First-principles data

Calculations on an adsorbed Cl atom on the Si-terminated NiSi2(111) surface precovered with 15.6 Ni atoms/nm² (cell cross-section 1.15 nm^2) with rev-vdW-DF2 (remark: this method missed its lab check on clean surfaces) yield a binding energy to the surface (negative if bound) of -3.23 eV and a change in adsorption energy relative to the clean surface (positive = weaker binding) of 0.34 eV.
With r2SCAN with a full core hole, we obtain for an O atom (neighbours Ga at 1.81 Å (which has 4 O), Ga at 1.84 Å (4 O), Ga at 1.95 Å (4 O)) in am-Ga2O3 (undefected host, quenched structure no. 7, broadening width 1 eV, energies corrected to reproduce the experimental peak in ZnO) (remark: such values missed their lab check; a learned potential made the glass) an O K-edge XANES onset energy at σ = 0.25 Mb of 533.16 eV, a centroid energy of the O K-edge absorption spectrum between 528 and 548 eV of 538.95 eV, an O K-edge XAS peak position (1st of 3 peaks) of 534.6 eV, a position of the 2nd of 3 oxygen K-edge absorption peaks of 536.0 eV and an oxygen K-edge NEXAFS peak position (3rd peak out of 3) of 539.1 eV.
With PBEsol at r2SCAN's lattice, we obtain for Na_Zn-S_O in wurtzite ZnO in P6_3mc, No. 186 (charge +1, C1 symmetry, local vibrational mode: the 2nd highest of 3 found about its light atoms, in a phonon gap) (remark: its lab check passed, but had no case like this) a harmonic vibrational wavenumber of 311 cm⁻¹.
Calculations on a (110) superlattice composed of the perovskites BaTiO3 and CaTiO3 (1+1 cation planes per period, relaxed cell, Amm2 (#38)) with r2SCAN+rVV10 (remark: not checked against measurements; functionals give different forms of the perovskite cell) yield an ECN of Ca of 7.7, a max. Ca displacement from ideal site of 0.64 Å, an average Ti–ligand bond length of 1.905 Å, a shortest nearest-neighbour bond length at Ti sites of 1.792 Å, an ECN of Ti of 4.8 and a max. Ti displacement from ideal site of 0.33 Å.
With ωB97X-D3(BJ), we obtain for the bimolecular gas-phase exchange VCl4 + SiH2I2 → VCl3I + SiH2ClI a ΔS_rxn at 298 K and 1 bar of 16.3 J/(mol K) and a reaction zero-point energy change ΔE_ZPE of 0.5 kJ mol⁻¹.
Calculations on the point defect Cd_Ir in IrSi in Pnma, No. 62 with optB86b-vdW on r2SCAN geometries (remark: not checked against measurements) yield a dissolution energy of Cd with elemental bulk Cd and Ir as reference states of 1.62 eV.
With r2SCAN+rVV10, we obtain for Au_6 cluster supported on a MoTe2 monolayer (unreacted on the surface) (remark: this method missed its lab check; the flat form isn't level) a relative energy of the upright or heaped isomer with respect to the flat-lying isomer of 0.08 eV.
With r2SCAN on r2SCAN+rVV10 geometries, we obtain for a free-standing (-111) film of 6 cation layers cut from monoclinic (P21/c) ZrO2 (bare, doped with 2 Nd for Zr and 1 O vacancy per 44 Å² cell, dopants in the outermost cation layer) (remark: not checked against measurements) a Nd incorporation energy from hexagonal Nd2O3 with monoclinic ZrO2 formed of -0.423 eV per Nd and a doping-induced shift of the dopant-side vacuum level relative to the far-side vacuum level of -1.29 eV.
With HSE06 ΔSCF on r2SCAN+rVV10 geometries, we obtain for an O atom (bonded to S, and to Hf of the surface) of intact adsorbed SO2 on am-HfO2 with a surface OH concentration of 6.7 per nm² (0.84 nm⁻² coverage) (remark: not checked against measurements; one small patch, and a learned potential made the glass) an O 1s core-electron binding energy shift (ΔCEBE) relative to O bound to S in an isolated SO2 molecule of -4.19 eV.
With ωB97M-V/SMD//B3LYP-D4, we obtain for F⁻-induced Si–O bond scission in the SiO2 model cluster Si(OSiH3)F2-OSiH3 in water (4 additional explicit water molecules, 1 M etchant, associative mechanism) (remark: this method missed its lab check; the change with temperature is unreliable) an overall free-energy barrier ΔG‡ (80 °C, largest climb from the reactants or any earlier minimum) of 52.4 kJ mol⁻¹ and a log₁₀(k_TST/s⁻¹) per bond (80 °C, [etchant] = 1 M) of 5.1.
With r2SCAN+rVV10, we obtain for one NO molecule in porous organosilica glass (SiCOH) with Me/Si = 2/3 (simulation cell: Si27C18O45H54) (at the saddle point of the hop through one cell's limiting aperture, centered 2.87 Å from the closest atom of the undeformed glass, nearest contact O–H 2.82 Å) (remark: the glass is a bond-switching model; the search can miss sites where the gas takes an electron or reacts; a lower path may be missing; the top is approximate, as no saddle converged) an overall charge on the molecule by Bader partitioning of 0.00 e, a spin moment on the molecule normalized to the free-molecule value of 0.99, an intramolecular bond distance of 1.165 Å, a maximum host-atom displacement of 0.17 Å and a strain energy of the glass network of 0.00 eV.
With DFT-r2SCAN, we obtain for a Ga atom (bonded to 4 O; 3.12 Å from the defect) at an O vacancy holding one H (charge -1; as H on metal; the missing O was bonded to 2 Ga and 1 Zn; nearest metals Ga at 1.4 Å, Ga at 2.0 Å, Zn at 2.0 Å, Ga at 3.3 Å and Ga at 3.5 Å) in Ga-Zn-O in the amorphous phase (Ga:Zn at. ratio 1:1) (remark: such values missed their lab check; a learned potential made the glass; metals trap two of the electrons; includes a lasting rearrangement of the glass) a ⁷¹Ga quadrupole coupling C_Q (eQV_zz/h) of 16.3 MHz and an electric field gradient asymmetry parameter of 0.72.
With LAK on r2SCAN geometries, we obtain for an O vacancy with one H 4.1 Å away (charge 0; as H on metal; the missing O was bonded to 1 In and 2 Ga; the metals nearest to the vacant site are In at 1.7 Å, Ga at 2.3 Å, Zn at 2.3 Å, Zn at 3.8 Å and Ga at 3.8 Å) in low-density amorphous structure of InGaZnO4 at 4.75 grams per cubic centimetre (remark: not checked against measurements; a learned potential made the glass; this form is never the stable one in HSE06) a square root of the second central moment of the full EPR spectrum due to In, Ga and H hyperfine interactions of 559.2 mT, a standard deviation σ of the entire In, Ga and H hyperfine pattern in ESR after removing the nucleus with the largest contribution of 5.6 mT and a spin participation ratio (as a fraction of a cell of about 170 atoms) of 0.028.
Calculations on O_P-H_i in zinc blende InP in F-43m, No. 216 (charge +1, spin 1/2, about C3v symmetry, nucleus: P with 4 In at 2.55 to 2.56 Å, 8.11 Å from the atom with the most spin, mean of 3 alike) with DFT-HSE06 (remark: this charge is never the stable one; the isotropic part lacks core polarization) yield a smallest-magnitude principal value of the ³¹P hyperfine tensor of 24.5 MHz, a median-magnitude eigenvalue of A(³¹P) of 24.9 MHz and a largest-magnitude principal value of the ³¹P hyperfine tensor of 38.3 MHz.
Calculations on the reaction Si-H* + Ti(OMe)4 → Si-Ti(OMe)3* + MeOH (ligand exchange on a hydrogen-ended surface) on Si(100)-2×1 fully terminated by H–Si–Si–H dimers (slab area 1.18 nm² per cell) with HSE06-D3(BJ)//r2SCAN+rVV10 with a ωB97M-V cluster correction (remark: not checked against measurements) yield an activation energy Ea measured from the adsorbed state of 1.35 eV, a transition-state energy relative to the separated reactants of 0.74 eV, a reverse barrier height measured from the adsorbed product state of 0.88 eV and an overall barrier height including desorption, max(Ej − Ei) over all states i and later states j of 1.35 eV.
With TASK on r2SCAN+rVV10 geometries, we obtain for Mn-doped 2H-WSe2 (P63/mmc) with 4.17% of W sites substituted (6.7×10²⁰ cm⁻³) (3D bulk layered phase, charge-neutral ordered dopants, undoped r2SCAN+rVV10 cell, mm2 dopant site, no spin-orbit) (remark: not checked against measurements; another form is close in energy, and other methods may prefer it; the valence band edge is ill-defined) a calculated average energy above EV of the second-lowest majority-spin defect band in the gap of 0.75 eV, a calculated bottom of the second-lowest majority-spin impurity band in the gap above the valence band edge of 0.64 eV, a calculated maximum energy of the second-lowest majority-spin in-gap impurity band above the VBM of 0.88 eV, an electron occupancy of the next-to-lowest majority-spin impurity band in the gap of 0.0 %, a second-lowest majority-spin in-gap impurity-band weight on Mn of 23 % and a weight of the second-lowest majority-spin in-gap impurity band on the atoms neighboring Mn of 32 %.
Calculations on AlI3 adsorbed on Al-terminated Al3Ta(110) precovered with 15.1 F per nm² (1.4 nm² cell) with r2SCAN+rVV10//rev-vdW-DF2 (remark: the same calculation in rev-vdW-DF2 missed its lab check on clean surfaces; the surface itself rearranges; the layer rearranges into a lower form than its reference; it may split as it lands; the layer has a lower arrangement that the search missed; the search may have missed a lower arrangement of the layer; may include a further rebuilding of the surface; it binds differently on the clean surface) yield a change in adsorption energy relative to the clean surface (positive = weaker binding) of 1.97 eV.
Calculations on Sr_Zr-v_O in monoclinic ZrO2 in P2_1/c, No. 14 (most stable geometry for each charge state) with DD-r2SCAN (remark: not checked against measurements) yield a (0/−) CTL above the VBM of 4.65 eV, a pressure coefficient of ε(0/-1) − EV of 2 meV/GPa and a pressure dependence of the (0/-1) level depth below EC, d(EC − ET)/dP of 0 meV/GPa.
With DFT-HSE06, we obtain for an O vacancy near the interface of SiO2 on Si0.5Ge0.5(001) strained to Si (0.4 Å deep in the a-SiO2 layer measured from interface 1, bonded to 2 Si) (remark: one site in one model) a net spin moment of the cell at charge +2 of 0.00 μB and a smallest Si-Si interatomic distance across the vacant site (charge state +2) of 4.24 Å.
Calculations on C_O-C_O in α-Al2O3 (charge +1, spin 1/2, about C1 symmetry, nucleus: Al with 3 O at 1.74 to 1.80 Å and 2 C at 2.02 to 2.06 Å, 2.02 Å from the atom with the most spin) with DFT-HSE06 yield a ²⁷Al quadrupolar coupling constant of -9.83 MHz, an asymmetry parameter η of 0.25, a site spin magnetisation (Voronoi-cell integration) of 0.015 electrons, a Ns↑ − Ns↓ in the atom's PAW sphere of 0.002 electrons, a p-orbital spin population in the atom's PAW sphere of 0.003 electrons and an atomic d spin population ρd (PAW sphere) of 0.002 electrons.
Calculations on adsorbed SiI3N(CH3)2 on Si/Ti-terminated Ti5Si3(0001) with rev-vdW-DF2 (remark: this method missed its lab check on binding energies; the program warned about an electronic state) yield a harmonic Gibbs free energy of adsorption at 10 Pa and 200 °C of -0.44 eV, a harmonic Gibbs free energy of adsorption at 10 Pa and 300 °C of -0.13 eV and a harmonic Gibbs free energy of adsorption at 10 Pa and 400 °C of 0.18 eV.
With r2SCAN+rVV10 on rescaled rev-vdW-DF2 geometries, we obtain for Sc in place of one Ni atom 1.7 Å below the Ni/Si-terminated NiSi(111) surface (axes b < a < c, Sc relaxes off the site) (remark: the same calculation in rev-vdW-DF2 missed its lab check on pure metals; a host atom moved far off its site; metastable, as a structure with a displaced host atom lies lower) a substitution energy of Sc for Ni relative to solid Sc and ferromagnetic bulk Ni of 0.49 eV.
Calculations on an O atom (bonded to 3 Ga; 2.59 Å from the defect) at interstitial H (charge -1; as a hydroxyl; nearest metals Zn at 2.4 Å, Ga at 2.4 Å, Ga at 2.4 Å, Ga at 2.5 Å and Ga at 2.7 Å) in amorphous 1:4:1 indium-gallium-zinc oxide with HSE06 on r2SCAN geometries (remark: such values missed their lab check; a learned potential made the glass; metals trap two of the electrons, and in HSE06 such forms are almost never as stable as charge +1; includes a lasting rearrangement of the glass) yield a nuclear quadrupole coupling constant C_Q of ¹⁷O of 6.99 MHz.
Calculations on one impact of a neutral 25 eV H atom on amorphous Si3N4 bearing fluorine and NH in a rearranged geometry (θ = 0°, impact point 0.1 Å from the uppermost Si atom, impact parameter 0.69 Å to an F at +0.6 Å and 0.10 Å to an Si at −0.8 Å relative to the top, Ts = 0 K, at the instant of maximum projectile force) with r2SCAN molecular dynamics (remark: one trajectory, not a mean; a learned potential made the glass) yield a force experienced by the projectile of 73.0 eV/Å, a rNN(projectile–Si) of 0.77 Å, an instantaneous penetration depth of the projectile from the topmost host atom (negative above it) of 0.57 Å and a projectile kinetic energy Ek of 4.16 eV.
With DFT-PBEsol, we obtain for palladium diffusing interstitially in cubic Sc2O3 (path: the lowest for long-range travel, charge 0) (remark: a rival form or path lies close; not checked against measurements) a pressure derivative of the migration barrier, dE_m/dP of 4.0 Å³, a dE_m/dε for in-plane biaxial strain, (001) plane (ε > 0 in tension, min. over orientations) of -71 meV/%, a strain derivative of the migration barrier for biaxial strain in the (001) plane (tensile positive), maximum over orientations of -22 meV/%, a lower limit over orientations of the slope of hopping barrier versus tensile strain, uniaxial loading along [110] of -122 meV/% and a max. dE_m/dε over orientations (uniaxial stress ∥ [110], tensile ε > 0) of 68 meV/%.
Calculations on atomic Mo adsorbed on Mo(321) precovered with 16.2 O per nm² (1.11 nm² cell) with r2SCAN+rVV10//rev-vdW-DF2 (remark: the same calculation in rev-vdW-DF2 missed its lab check on clean surfaces) yield an E_form relative to bulk Mo of 1.06 eV and a change in adsorption energy relative to the clean surface (positive = weaker binding) of 0.48 eV.
With r2SCAN+rVV10, we obtain for the band of the O-H stretch of weakly hydrogen-bonded OH bonded to Si (one mode per cell) at the reacting site after the step O-MoCl4* + H2S → O-MoCl3(SH)* + HCl (earlier: MoCl5 binds at O-H and loses Cl as HCl) on Q³ α-cristobalite SiO2(101) surface (4.9 SiOH nm⁻²) (supercell cross-section 1.6 nm²) (remark: such values missed their lab check in r2SCAN+rVV10; the product may have lower forms) an ω_harm of 3685 cm⁻¹ and a harmonic wavenumber after deuteration (H → D) of 2684 cm⁻¹.
Calculations on Zr on W's site in amorphous W39Si23N38 (mean over sites) with RPBE on r2SCAN geometries (remark: not checked against measurements; a learned potential made the glass; some hops don't start from their lowest state; sites were chosen for an easy hop of the host's atom) yield an Eb(solute–V_W), neighbouring pair, positive for attraction of -0.05 eV, a vacancy exchange barrier with a neighboring W vacancy of 0.79 eV and a ΔEa vs W self-diffusion, vacancy hop (barrier difference − binding) of -0.45 eV.
Calculations on Pd migration by the vacancy mechanism in RuSi in Pm-3m (on Ru's site, paired with a vacancy of Ru, rich limits set by the pure elements or spontaneous vacancies, ignoring other compounds) with DFT-r2SCAN (remark: this method missed its lab check; may not be converged with the cell's size; an upper bound; diffusion in real samples may be far faster) yield a diffusion activation energy at the equilibrium vacancy concentration under Ru-rich conditions of 4.49 eV and a diffusion activation energy at the equilibrium vacancy concentration under Si-rich conditions of 4.22 eV.
With harmonic transition-state theory on rev-vdW-DF2, we obtain for the reaction Al(CH3)2Cl* → Al(CH3)Cl* + CH3* on Al-terminated θ-CuAl2(001) precovered with 3.8 (Cp) per nm² (cell cross-section 1.83 nm^2) (remark: this method missed its lab check on clean surfaces' barriers; the surface itself rearranges; an adsorbed state may be short-lived; the barrier may be far too high, as the path may not begin at the reactant's lowest pose; the layer rearranges into a higher form than its reference, and a lower one may exist; the search may have missed a lower arrangement of the layer; may be too fast, as any rise to the separated fragments isn't counted) a log10 k_fwd (s⁻¹) at 200 °C of -5.8, a log10 k_fwd (s⁻¹) at 300 °C of -2.9 and a log10 k_fwd (s⁻¹) at 400 °C of -0.8.
With LAK on r2SCAN geometries, we obtain for an O atom (bonded to 1 Ga and 3 Zn; 3.01 Å from the defect) at an O vacancy (charge +2; the missing O was bonded to 2 Ga and 1 Zn; nearest metals Zn at 2.6 Å, Ga at 2.9 Å, Ga at 3.0 Å, Zn at 3.1 Å and Zn at 3.2 Å) in amorphous 1:1:2 indium-gallium-zinc oxide (remark: such values missed their lab check; a learned potential made the glass; includes a lasting rearrangement of the glass) a nuclear quadrupole coupling constant C_Q of ¹⁷O of -2.74 MHz.
With r2SCAN on HSE06 geometries, we obtain for the point defect Pt_i in zinc blende GaAs (charge +1, spin 1/2, about C1 symmetry, nucleus: Ga with 4 As at 2.44 to 2.46 Å, 2.44 Å from the atom with the most spin) a site spin magnetisation (Voronoi-cell integration) of -0.001 electrons.